compound  space group  theory  remark  top optical phonon [cm-1]
Ni$_{12}$SnSi$_3$  P4/mmm, no. 123  SevenNet-0 (machine-learned potential)  without LO-TO splitting  281
HgGa$_4$As$_4$Se  R3m, no. 160  PET-MAD-S 1.6+D3(BJ) (machine-learned potential)  without LO-TO splitting  276
CdFeIr$_2$  Fm$\bar{3}$m, no. 225  PBEsol  without LO-TO splitting  217
Co$_5$PtCu  I4mm, no. 107  EAM (force field)  without LO-TO splitting  301